DFT results

We ran r2SCAN meta-GGA on BaHgS2 in Pmc2_1, #26 and found that its electronic permittivity by r2SCAN is 6.13.
When Cs4MoO5 in C2, #5 is calculated with r2SCAN meta-GGA, the density is 5.00 g/cm³ and the cohesive energy is 4.23 eV/atom.